First-principles data

ordered Hf0.5Zr0.5O2 (Pc), W_Hf-v_O associate, an ordered alloy | DFT-HSE06 (remark: some electrons of W_Hf–v_O(-3) may be the host's own; some electrons of W_Hf–v_O(-4) may be the host's own) | (4−/3−) thermodynamic transition level above the valence band edge 5.15 eV | (4−/3−) thermodynamic transition level below the conduction band edge 0.43 eV
2H-WS2, C_S defect | DD-RSH-CAM (remark: further charges may be stable) | (−/0) thermodynamic transition level above the valence band edge 0.76 eV | (−/0) thermodynamic transition level below the conduction band edge 0.86 eV